Simulation summary

compound, symmetry, functional, result
SnBi3, "Pmm2, no. 25", r²SCAN+rVV10, NN Sn–Bi separation 3.03 Å; shortest Bi–Bi distance 3.04 Å
K5Pb24, "I-43m, no. 217", r2SCAN, shortest Pb–Pb distance 3.15 Å; NN K–Pb separation 3.54 Å; shortest K–K distance 3.88 Å
Rb3CaPb2Br9, "P-3m1, no. 164", r²SCAN+rVV10, NN Ca–Br separation 2.82 Å; NN Pb–Br separation 2.92 Å; NN Rb–Br separation 3.87 Å
BaAgS2, "P4/mmm, no. 123", r²SCAN+rVV10, NN Ag–S separation 2.48 Å; NN Ba–S separation 3.24 Å
Y2Fe5Si4, "Fmmm, no. 69", r2SCAN, NN Fe–Si separation 2.27 Å; NN Y–Si separation 3.01 Å
SnSbO2Br, "Cmcm, no. 63", r2SCAN, NN Sb–O separation 2.14 Å; NN Sn–O separation 2.41 Å; NN Sn–Br separation 3.27 Å
Pd4AuAs, "C2/m, no. 12", r2SCAN, NN Pd–As separation 2.42 Å; NN Au–As separation 2.79 Å
Ni6In2C, "P4/mmm, no. 123", r2SCAN, NN Ni–C separation 1.88 Å; NN Ni–In separation 2.60 Å
ZrFe4As2, "P42/mnm, no. 136", r2SCAN, NN Fe–As separation 2.40 Å; NN Zr–As separation 2.86 Å
Li2AgCrF8, "Cmmm, no. 65", r²SCAN+U, NN Cr–F separation 1.79 Å; NN Li–F separation 1.98 Å; NN Ag–F separation 2.02 Å
SrRhAl6, P4/mmm, r2SCAN, NN Rh–Al separation 2.54 Å; shortest Al–Al distance 2.58 Å; NN Sr–Al separation 3.30 Å
Sc3Ir2PdSn3, "P-62m, no. 189", r2SCAN, NN Pd–Sn separation 2.73 Å; NN Ir–Sn separation 2.76 Å; NN Sc–Ir separation 2.88 Å